Simulation summary

1. InGa5Sb2As4 (Pm): PET-OMAD-S (machine-learned potential) G_Hill 29.53 GPa, polycrystalline Young's modulus (Hill) 75.01 GPa, Poisson's ratio from the Hill-averaged bulk and shear moduli 0.270, calculated Vickers hardness (empirical relation) 4.459 GPa, aggregate compressional wave velocity VP 4.140 km s⁻¹, polycrystalline transverse sound velocity 2.324 km s⁻¹
2. NiFe2 (I4/mmm): DFT-PBEsol average DOS within approximately ±0.2 eV of the Fermi level 0.822 states/eV per atom, average band velocity magnitude at EF 3.556 10⁵ m/s, spin polarization ratio near the Fermi energy -35.48 %, maximum spin magnetic moment on a single atom 2.536 μ_B
3. TiNb2N3 (P-3m1): optB88-vdW average DOS within approximately ±0.2 eV of the Fermi level 0.449 states/eV per atom
4. Sr2TiSnO6 (Pmm2): DFT-PBEsol mean atomic volume 12.7 Å³/atom
5. ordered Zn1.5Mg1.5N2 (P2/m): PET-OMat-S (machine-learned potential) (remark: without LO-TO splitting) top zone-centre optical mode 677 1/cm
6. ordered Zn0.75Hg0.25S0.25Te0.75 (Pmm2): DFT (LDA) computed min. direct gap 0.549 eV
7. α-Si3N4, biaxially strained by -1.5% in the (0001) plane: GFN1-xTB (tight binding) electron band mass 0.98 mₑ [measured: Si3N4 (amorphous): electron mass 0.5 m_e (film, approximate value)]
8. ordered Zr0.5Ti0.5N (P-6m2), relaxed from P3m1: DFT-r2SCAN average DOS within approximately ±0.2 eV of the Fermi level 0.278 states/eV per atom, total energy with respect to the P-6m2 structure 0.00 meV atom⁻¹